- Sr2Rh4BiAs3 (#115): DFT (r2SCAN) per-atom electron population of the occupied As(4s) states 1.7, mean energy of the filled arsenic 4s states measured from the Fermi level -11.75 eV, per-atom electron population of the occupied As(4p) states 3.7, mean energy of the filled arsenic 4p states measured from the Fermi level -4.10 eV
- Na3PuV2S6 (#12): DFT (r2SCAN) per-atom electron population of the occupied Pu(6d) states 2.4, per-atom electron population of the occupied Pu(5f) states 5.1, mean energy of the filled plutonium 5f states measured from the valence band edge -1.53 eV, per-atom electron population of the occupied V(3d) states 3.6, mean energy of the filled vanadium 3d states measured from the valence band edge -1.65 eV, per-atom electron population of the occupied S(3p) states 4.8